First-principles data

Formula	Functional	Remark	Work of separation [J/m²]
iridium(111) (Fm-3m)/BaO2H2(10-1) (P2_1/c) interface	r2SCAN+rVV10	this method failed a lab check: work of separation	0.968